DFT results

With DFT-r2SCAN, we obtain for tetragonal potassium cobalt oxide KCoO2 [I-42d] a strain at the best match to Fe(001) that keeps its symmetry of 0.7 %, a smallest cell that fits Fe(001) within 2% of 33 Å², a strain at the best simple match to Fe(001) that keeps its symmetry of 0.7 % and a strain at the best simple match to Fe(001) of 0.7 %.

With DFT-r2SCAN, we obtain for Sr2MnO4 [I4/mmm] a strain at the best match to Fe(001) that keeps its symmetry of 7.2 %, a smallest cell that fits Fe(001) within 2% of 74 Å², a strain at the best simple match to Fe(001) that keeps its symmetry of 7.2 % and a strain at the best simple match to Fe(001) of 7.2 %.

Calculations on tetragonal Bi2Mn2O3Se2 [I4/mmm] with DFT-r2SCAN yield a strain at the best match to Fe(001) that keeps its symmetry of 1.2 %, a smallest cell that fits Fe(001) within 2% of 16 Å², a strain at the best simple match to Fe(001) that keeps its symmetry of 1.2 % and a strain at the best simple match to Fe(001) of 1.2 %.

Calculations on half-Heusler MnPdTe with DFT-r2SCAN yield a strain at the best match to Fe(001) that keeps its symmetry of 9.3 %, a smallest cell that fits Fe(001) within 2% of 41 Å² and a strain at the best simple match to Fe(001) of 9.3 %.

With DFT-r2SCAN, we obtain for tetragonal manganese iron selenide MnFe2Se3 [I-4m2] a strain at the best match to Fe(001) that keeps its symmetry of 0.1 %, a smallest cell that fits Fe(001) within 2% of 16 Å², a strain at the best simple match to Fe(001) that keeps its symmetry of 0.1 % and a strain at the best simple match to Fe(001) of 0.1 %.

With DFT-r2SCAN, we obtain for PrMnSiH [P4/nmm] a strain at the best match to Fe(001) that keeps its symmetry of 0.8 %, a smallest cell that fits Fe(001) within 2% of 16 Å², a strain at the best simple match to Fe(001) that keeps its symmetry of 0.8 % and a strain at the best simple match to Fe(001) of 0.8 %.

With DFT-r2SCAN, we obtain for Ba2Co2O5 [P4/mmm] a strain at the best match to Fe(001) that keeps its symmetry of 3.3 %, a smallest cell that fits Fe(001) within 2% of 74 Å², a strain at the best simple match to Fe(001) that keeps its symmetry of 3.3 % and a strain at the best simple match to Fe(001) of 3.3 %.

With DFT-r2SCAN, we obtain for tetragonal rubidium cobalt oxide RbCoO2 [I-42d] a strain at the best match to Fe(001) that keeps its symmetry of 3.1 %, a smallest cell that fits Fe(001) within 2% of 131 Å², a strain at the best simple match to Fe(001) that keeps its symmetry of 3.1 % and a strain at the best simple match to Fe(001) of 3.1 %.